- LiBC [P63/mmc]: r²SCAN E_form -0.4 eV atom⁻¹
- Al1 Ca1 Li1 N2 [P2₁/c, no. 14]: r²SCAN r2SCAN phonon thermal conductivity in the a direction at 300 K from Boltzmann transport theory 9.27 W/m·K, κ_lat,b (300 K, BTE, r2SCAN) 10.01 W/m·K, κ_L along c at 300 K (r2SCAN-BTE) 10.47 W/m·K, phonon MFP at 50% of cumulative κ_L at 300 K from the Boltzmann transport equation with r2SCAN 55.0 nm, isotropic average of the lattice thermal conductivity tensor at 300 K without isotopic disorder (phonon Boltzmann equation, r2SCAN meta-GGA) 10.05 W/m·K, four-phonon scattering rate of heat-carrying phonons normalized to their total rate at 300 K (Boltzmann equation, r2SCAN functional) 7.0 %
- SrCaZn [P4/nmm]: r2SCAN+rVV10 shear modulus G 15 GPa, Young's modulus E 36 GPa
- Al1 Cu1 Pt2 [P4/mmm, no. 123]: r²SCAN net spin moment 0.0 μB/atom